Computed values

r²SCAN with HSE06 band edges predicts that the diamond (110)/Nb3Au interface (remark: this method failed its lab check) has an electron barrier of 4.44 eV and a hole barrier of 0.85 eV.
r²SCAN+rVV10 with HSE06 band edges predicts that the hexagonal BaAg5 (10-10)/monoclinic ZrO2 (110) contact (remark: this method failed a lab check: a barrier's change between two metals on one substrate) has an electron barrier of 1.10 eV and a hole barrier of 4.11 eV.
r²SCAN+rVV10 with HSE06 band edges predicts that the pyrite-type PdAs2 (100)/PbFCl-type NdSF (001) contact (remark: this method failed a lab check: a barrier's change between two metals on one substrate; 4f levels left out) has an electron barrier of 0.01 eV and a hole barrier of 2.04 eV.
r²SCAN with HSE06 band edges predicts that the c-BN (110)/RhGe interface (remark: this method failed its lab check) has an electron barrier of 2.75 eV and a hole barrier of 3.03 eV.
r²SCAN with HSE06 band edges predicts that the SiGe (100)/Pd interface has an electron barrier of 0.74 eV and a hole barrier of 0.29 eV.
r²SCAN+rVV10 with HSE06 band edges gives the orthorhombic CaAg (001)/hexagonal Si3N4 (10-10) contact (remark: this method failed a lab check: a barrier's change between two metals on one substrate) an electron barrier of 3.67 eV and a hole barrier of 2.12 eV.
r²SCAN with HSE06 band edges gives the AlP (001)/HfB2 interface (remark: this method failed a lab check: a barrier's change between two contacts on one III–V crystal; this method failed a lab check: a barrier's change between two nitrides or other such compounds on Si or Ge) an electron barrier of 0.53 eV and a hole barrier of 1.72 eV.
r²SCAN+rVV10 with HSE06 band edges predicts that the delafossite PtCoO2 (11-20)/orthorhombic Ca2Ge (100) contact (remark: this method failed a lab check: a barrier's change between two metals on one substrate) has an electron barrier of 0.70 eV and a hole barrier of -0.01 eV.
r²SCAN with HSE06 band edges predicts that the AlGaSb2 (001)/TiSi interface (remark: this method failed a lab check: a barrier's change between two contacts on one III–V crystal; this method failed a lab check: a barrier's change between two nitrides or other such compounds on Si or Ge) has an electron barrier of 0.43 eV and a hole barrier of 0.42 eV.
r²SCAN+rVV10 with HSE06 band edges gives the fcc Ni (111)/trigonal Mg4Ta2O9 (0001) contact (remark: this method failed a lab check: a barrier's change between two metals on one substrate) an electron barrier of 3.14 eV and a hole barrier of 2.74 eV.
r²SCAN+rVV10 with HSE06 band edges gives the orthorhombic Nb5B6 (010)/trigonal Li2ZrF6 (10-11) contact (remark: this method failed a lab check: a barrier's change between two metals on one substrate) an electron barrier of 1.51 eV and a hole barrier of 7.48 eV.
r²SCAN+rVV10 with HSE06 band edges gives the tetragonal MoO2 (101)/cubic AlAs (110) contact (remark: this method failed a lab check: a barrier's change between two metals on one substrate) an electron barrier of 1.27 eV and a hole barrier of 0.71 eV.
r²SCAN with HSE06 band edges predicts that Sc2Sb on Ge(001) (remark: this method failed its lab check) has an electron barrier of 0.19 eV and a hole barrier of 0.46 eV.
r²SCAN with HSE06 band edges predicts that TaIr on CdSe(000-1) (remark: this method failed its lab check) has an electron barrier of 0.02 eV and a hole barrier of 1.39 eV.
r²SCAN with HSE06 band edges gives the Si (100)/Zr3Si2 interface, with Mo segregation (remark: this method failed its lab check) an electron barrier of 0.17 eV and a hole barrier of 0.95 eV.
r²SCAN+rVV10 with HSE06 band edges predicts that the Cr (110)–β-silicon nitride-type Si3N4 (10−10) interface has an electron barrier of 3.27 eV.